NiMnSb$_{2}$ (P$\bar{3}$m1, no. 164) by r2SCAN → resistivity times mean free path along worst axis 17.0 ×10⁻¹⁶ Ω m²